Simulation summary

Q: What does GGA-PBEsol give for Mo2W3C5 [No. 38]?
A: The V/N is 10 Å³ per atom.

Task: estimate the optB88-vdW result for Ti2WC2 [No. 160].
Answer: density of states N(E) averaged over approximately E_F ± 0.2 eV 0.274 states/eV per atom

Q: What does GGA-PBEsol give for LiLaRhSb [No. 216] (remark: doubtful)?
A: The static ε_r is 38.

Task: estimate the GGA-PBEsol result for CsVI6 [No. 12].
Answer: average I-site bond length (first coordination sphere) 2.675 angstrom

Q: What does r²SCAN give for Au2Al2SSe3 [No. 5]?
A: The calculated density is 6.294 g/cm³, the average nearest-neighbor distance ⟨d_NN⟩ is 2.375 angstrom, the unit-cell parameter a is 11.94 angstrom, the unit cell dimension b is 6.036 angstrom, the lattice constant c is 6.052 angstrom and the lattice angle β of the conventional cell is 119.9 degrees.

Task: estimate the GGA-PBEsol result for Na3IF2 [P-3m1] (remark: doubtful).
Answer: one-third of the trace of the high-frequency dielectric tensor 2.828 and n_avg (long-wavelength limit, mean over directions) 1.682

Task: estimate the PET-OMat-S (machine-learned potential) result for La2Pd2Sn [No. 71].
Answer: lowest optical phonon frequency at Γ (imaginary shown as negative) 69.68 cm-1

Task: estimate the PET-OMat-S (machine-learned potential) result for Ga2AsSb [No. 8] (uniaxially strained by -1.5% along [100]).
Answer: V/N 27 Å³ per atom